{"formula": "melt-quenched amorphous InGaZnO₄ (quench rate 3 K/ps)", "case": "O atom (bonded to 1 In, 1 Ga and 1 Zn; 3.47 Å from the defect) at interstitial H (charge -1; as a hydroxyl; nearest metals Ga at 2.4 Å, Ga at 2.5 Å, Zn at 2.5 Å, Ga at 2.6 Å and In at 2.7 Å)", "xc": "LAK on r2SCAN geometries", "remark": "such values missed their lab check; a learned potential made the glass; metals trap two of the electrons, and in HSE06 such forms are almost never as stable as charge +1; includes a lasting rearrangement of the glass", "C_Q (e²qQ/h) of ¹⁷O [MHz]": -4.38}
{"formula": "gas-phase dissociation Ta(SiMe3)F4⁺ (rearranged) → TaF4 + SiMe3⁺", "xc": "ωB97M-V//ωB97X-D3(BJ)", "remark": "not checked against measurements", "fragmentation energy at 0 K [eV]": 1.12}
{"formula": "supported Pt_2 cluster on bare MgO(100)", "case": "unreacted with the surface", "xc": "r2SCAN+rVV10", "remark": "this method missed its lab check", "energy of the heaped or upright form less the flat-lying form [eV]": -0.01}
{"formula": "α-cristobalite SiO₂(101) with 4.9 Q3 silanols (single Si-OH) per nm²", "case": "reaction O-SiH3* + N2O → O-SiH2(OH)* + N2 (oxidant's insertion; following O-H* + SiH3(NiPr2) → O-SiH3* + HNiPr2; the grafted Si is bonded to one O of the surface), 1.63 nm² cell", "xc": "transition-state theory on ωB97M-V//r2SCAN+rVV10", "remark": "not checked against measurements", "log10 of the gas-surface reaction rate in s⁻¹ per free site at a reactant gas pressure of 1 Torr and 100 °C": -21.0, "log10 of the gas-surface reaction rate in s⁻¹ per free site at a reactant gas pressure of 1 Torr and 200 °C": -15.8, "log10 of the gas-surface reaction rate in s⁻¹ per free site at a reactant gas pressure of 1 Torr and 300 °C": -12.4, "log10 of the gas-surface reaction rate in s⁻¹ per free site at a reactant gas pressure of 1 Torr and 400 °C": -10.0, "log10 of the surface reaction rate constant in s⁻¹, starting from the adsorbed state, at 100 °C": -15.0, "log10 of the surface reaction rate constant in s⁻¹, starting from the adsorbed state, at 200 °C": -9.2}
{"formula": "CH₂CHCHCHO* + O* → CH₂CHCHCO* + OH* on Ru(0001)", "xc": "RPBE//rev-vdW-DF2", "activation energy relative to the separately adsorbed reactants [eV]": 1.45}
{"formula": "Si", "case": "antimony–hydrogen complex (Sb_Si–Hᵢ), charge 0, C3v symmetry, atom: the defect's H, with 1 Si as neighbours", "xc": "r2SCAN", "largest principal self-force constant with all other atoms frozen [eV/Å²]": 10.9, "middle eigenvalue of the on-site force-constant matrix with all other atoms held fixed [eV/Å²]": 2.37, "on-site force constant along the softest direction (all other atoms fixed) [eV/Å²]": 2.36, "harmonic zero-point energy difference (H minus D) [meV]": 59}
{"formula": "the reaction 12 IrSi(s) + Si3H8(g) → 3 Ir4Si5(s) + 4 H2(g)", "xc": "optB88-vdW//rev-vdW-DF2", "remark": "not checked against measurements", "ZPE-uncorrected reaction energy (electronic energies only) [eV]": -2.02, "reaction free energy ΔG(T = 200 °C, pi = 1 bar for each gas) [eV]": -3.16, "reaction free energy ΔG(T = 300 °C, pi = 1 bar for each gas) [eV]": -3.37, "reaction free energy ΔG(T = 400 °C, pi = 1 bar for each gas) [eV]": -3.58}
{"formula": "amorphous Al₂O₃ bearing 7.2 OH groups per square nanometer", "case": "Hf atom (bonded to 4 I, and to 3 O of the surface) of intact adsorbed HfI4, coverage 0.90 per nm²", "xc": "r2SCAN ΔSCF on r2SCAN+rVV10 geometries", "remark": "not checked against measurements; one small patch, and a learned potential made the glass; the surface is metastable, as it has a lower form; a bond of the surface opens; less sure for a transition metal in a compound", "Hf 4f7/2 binding energy shift relative to Hf bonded to 4 I in gas-phase HfI₄ [eV]": -1.49, "Hf 4f7/2 XPS shift due to initial-state effects, relative to Hf with 4 bonded I neighbors in HfI₄ vapor [eV]": -0.81, "final-state effect on the Hf 4f7/2 core-electron binding energy shift from Hf bonded to 4 I in gaseous HfI₄ [eV]": -0.68}
{"formula": "single carbon adatom on a bare GaN(101̄0) surface", "xc": "r2SCAN+rVV10", "remark": "not checked against measurements; one such structure, met by chance", "adsorption energy from the free atom, once it has entered or rearranged the surface [eV]": -4.947}
{"formula": "reaction Ir(MeCp)(chd)* + O* → Ir(cyclo[CH2CHCHCHCHCH])(MeCp)* + OH* on Ir(211)", "case": "chd: 1,3-cyclohexadiene", "xc": "rev-vdW-DF2", "remark": "this method missed its lab check; a much lower path may exist", "activation energy relative to the separately adsorbed reactants [eV]": 1.80}
{"formula": "gas-phase reaction GaF3(CO) → GaF3 + CO", "xc": "CCSD(T)//PBE0-D3(BJ)", "bond dissociation enthalpy at 298 K [kJ/mol]": 48.3}
{"formula": "polar orthorhombic ZrO₂ (space group Pca2_1) with 6.25% of the cations replaced by Y and 6.25% by Nb", "case": "(001) film at -2% biaxial strain, one quasi-random Zr28Y2Nb2O64 cell, uniform polarization reversal through the tetragonal structure", "xc": "r2SCAN+rVV10", "cell volume per cation at the saddle point [Å^3]": 33.18, "calculated band gap Eg (at the transition state) [eV]": 3.70}